Computed values

Within r²SCAN, one calcium and one ruthenium atom with their lattice sites swapped in pyrochlore Ca₂Ru₂O₇ (charge: 0) is found to have an antisite pair formation energy (nearby sites) of 1.66 eV.
Ti hopping between interstitial positions in BeO (P6₃mc) (wurtzite, q=+2, unpaired electrons: 2) was studied in r²SCAN, where its 2D migration barrier in the (0 0 1) plane equals 1.21 eV and its upper limit of the migration energy for three-dimensional diffusion equals 1.83 eV.
Within r2SCAN+rVV10 with HSE06 band edges, Sb on Ge's site in β-GeSe2 (P21/c) (site 4e at 0.16 0.5 0.3) is found to have an E(0/+) - E_VBM of 1.02 eV, a donor ionization energy (0/+) of 1.42 eV, an acceptor ionization energy (-/0) of 1.52 eV and an E_CBM - E(-/0) of 0.92 eV.
A random alloy of YCr0.25P0.75O4 (I41/amd) was studied in r2SCAN+U, where its mean atomic volume equals 12 Å³ per atom.
A tellurium divacancy (V_Te–V_Te) in ZnTe was studied in HSE (remark: v_Te–v_Te can rearrange into a lower defect; v_Te can rearrange into a lower defect), where its Eb for (V_Te–V_Te)•••• from V_Te•• + V_Te•• (positive means attraction) equals -1.28 eV, its Eb for (V_Te–V_Te)•• from V_Te× + V_Te•• (positive means attraction) equals 0.53 eV and its Eb for (V_Te–V_Te)× from V_Te× + V_Te× (positive means attraction) equals 0.55 eV.
Within HSE, the (203̄) PtSi₃P₂ surface (P1) (0.5 Si (out of PtSi₂P) termination above SiP, from the bulk band edges) is found to have an electron affinity of 4.3 eV.
Within r2SCAN with HSE06 band edges, La-site Mg (Mg_La) in LaSeF (P6₃/mmc) (remark: further charges may be stable) is found to have a ZPL position for electron capture by a center of charge 0 of 2.22 eV, a Franck-Condon shift dFC for capture of an electron by a center of charge 0 of 0.55 eV, an average phonon energy for electron capture in charge state 0 of 26 meV, a HR factor S, lower limit (e⁻ capture, charge state 0) of 21.0, a classical barrier for nonradiative electron capture in the 0 charge state of 1.28 eV and a luminescence peak if a centre of charge 0 captures an electron radiatively of 1.67 eV.
Mg-site Mn (Mn_Mg) in ordered MgTe₀.₅Se₀.₅ (I4̄2d) was studied in r2SCAN+rVV10 with HSE06 band edges (remark: further charges may be stable), where its unpaired-electron count n_unp at a net charge of +1 equals 4 and its unpaired-electron count n_unp at a net charge of 0 equals 5.
Within r2SCAN+rVV10 with HSE06 band edges, Se-site N (N_Se) in CsAsSe₂ (Pbca) (8c site (0.02, 0.63, 0.72), most favorable growth conditions for this defect) is found to have a defect formation enthalpy with the Fermi energy at midgap of 2.42 eV.
A chemically disordered alloy of CdS₀.₁₁₄Te₀.₈₈₆ (F4̄3m) was studied in r2SCAN+rVV10, where its mean atomic volume equals 33 Å³ per atom.
Hf-site Nb (Nb_Hf) in Ba₂HfSe₂S₂ (I4/mmm) (at the chemical potential limit most favorable to the defect) was studied in r2SCAN+rVV10 with HSE06 band edges (remark: further charges may be stable), where its defect formation energy at the valence band maximum (q = +1) equals -0.69 eV, its defect formation energy at the valence band maximum (q = 0) equals 0.17 eV and its defect formation energy at the valence band maximum (q = -1) equals 2.25 eV.
Within r²SCAN, the (101̄1) BaAg₆F₁₂ surface (R3̄m) (a half-occupied layer of BaF₂ termination above F) is found to have an isotropic part of the surface stress tensor (positive for tension) of 0.8 N/m.